Calculated properties

DFT-HSE06 run on fluorine substituting for oxygen in amorphous indium zinc oxide with In:Zn = 1:1, O site originally coordinated by three Zn (1.93, 1.95, 2.18 Å) and one In (2.05 Å) (remark: a learned potential made the glass; not checked against measurements; one site in one model; includes a lasting rearrangement of the glass) finished: charge-state transition level (+1/-1) under the CBM = -2.41 eV
HSE06 on r²SCAN geometries run on amorphous multicomponent oxide with In, Ga and Zn cations in a mole ratio of 4:2:3, In atom (bonded to 5 O and 1 H; to 6 O without the defect; 2.34 Å from the defect) at an O vacancy holding one H (charge +1; as H on metal; the missing O was bonded to 3 In and 1 Zn; nearest metals In at 2.1 Å, In at 2.3 Å, Zn at 2.3 Å, In at 2.4 Å and Zn at 3.2 Å) (remark: such values missed their lab check, which had only other elements; a learned potential made the glass) finished: indium-115 quadrupolar coupling C_Q = -126 MHz
HSE06 (relaxed in HSE06) run on an O vacancy in amorphous Ga-Zn oxide (Ga:Zn = 1:2), 156-atom sample no. 3, Fermi level at the conduction band minimum, against ½O2 (remark: a learned potential made the glass; not checked against measurements) finished: E_form (q = +2, most stable site) = 3.47 eV, E_form (q = 0, most stable site) = 2.70 eV
HISS + one-dimensional multiphonon theory with HSE06 coupling run on beta-Ga2O3 [#12], O-site N, O site in a shell of 3 Ga, mean radius 1.91 Å, charge states +3 and +2 with net moments of 0 μB and 1 μB respectively, the +3 state being metastable (remark: one charge is never the lowest (negative U); a lower electronic state was found; the host also self-traps holes; the repulsion is overstated; such values missed their lab check badly, and real capture can be far faster) finished: hole capture cross section by direct multiphonon emission at room temperature for the defect in charge state +2 = 4.1e-24 cm²
CCSD(T)//ωB97X-D3(BJ) run on gas-phase dissociative ionization e⁻ + CoCp(CO)2 → CoCp(CO) + CO⁺ + 2 e⁻ (remark: not checked against measurements; some of this molecule's thresholds have a large triples correction) finished: thermochemical onset at 0 K = 15.91 eV
transition-state theory on rev-vdW-DF2//r²SCAN+rVV10 (no better than guessing on published processes) run on bare W(110) versus amorphous InGaZnO4 with 6.9 OH per nm², initial uptake of tetrakis(dimethylamido)hafnium after the inhibitor aniline (100 Pa; a layer with a one-molecule gap in each cell wherever it stays), precursor at 10 Pa (remark: this method missed its lab check on sticking probabilities; first steps on ideal surfaces, not a film's selectivity; one patch of a glass that a learned potential made; the slab has a lower form; this approach missed its lab check on selectivity; uptake on InGaZnO4 may be too low; uptake on W(110) may be too high) finished: log10 of the ratio of the uptake rate on W(110) to that on InGaZnO4 at 150 °C = 13.5
ωB97M(2)//PBE0-D3(BJ) run on gas-phase reaction [CuBr]2 → 2 CuBr (remark: not checked against measurements) finished: enthalpy change of dissociation at 298 K = 234.2 kJ/mol
B3LYP-D4/C-PCM with no outer waters run on [Zr(C2H3O2)2(OH)2(H2O)]⁰(aq), distorted pentagonal bipyramidal, singlet, ligand bound by 4 carboxyl O; ligand, in any protonation state: acetate finished: length of the O–H bond to the most positive H atom = 0.971 angstrom, zero-point energy = 392.1 kJ/mol, CN(Zr) = 7
DFT-PBEsol run on the Si vacancy on Si-terminated FeB-type TiSi(100), ideal cut, lowest-energy termination (remark: the same calculation in r2SCAN missed its lab check on pure metals' adatoms; its lowest form is 2 × Si vacancy plus Si adatom; uses lower magnetic states in which it wasn't relaxed; this ideal face wouldn't be stable in equilibrium) finished: activation energy for migration across [010] = 0.99 eV, E‡ for migration at right angles to [010], relative to the unreconstructed defect configuration = 0.92 eV
transition-state theory on r²SCAN-D4//PBE0-D3(BJ) with Lindemann falloff run on gas-phase reaction Al(iPr-amd)(CH3)2 → Al(CH3CH(CH2)NC(CH3)NCH(CH3)CH3)(CH3) + CH4, iPr-amd: N,N'-diisopropylacetamidinate (remark: the same calculation in ωB97M-V missed its lab check on main-group rates) finished: log10 of the first-order rate constant in s⁻¹ at 300 °C under 100 Pa of N2 = -11.7
HSE06 ΔSCF on r²SCAN+rVV10 geometries run on bare a-InGaZnO4, surface Zn atom (bonded to 4 O; 1.8 Å below the adsorbate-free surface's top heavy atom) beside reacted GaEt3 (split into C4H10Ga (on O) and C2H5 (on Ga)), coverage = 0.86/nm2 (remark: its lab check passed, but had no case like this; one small patch, and a learned potential made the glass; its calibration, in a metal, may not carry over; other products may be lower) finished: Zn 2p3/2 XPS peak position on a binding-energy scale zeroed at the adsorbate-free surface's vacuum level and calibrated with one measured line = 1027.63 eV
ωB97X-D3(BJ) run on gaseous Co(CO)(NO)(PF3)⁻, doublet, anion of: carbonyl(nitrosyl)(trifluorophosphine)cobalt finished: Hirshfeld spin population on the nitrosyl ligand = 1.27, Hirshfeld spin population on the trifluorophosphine ligand = 0.17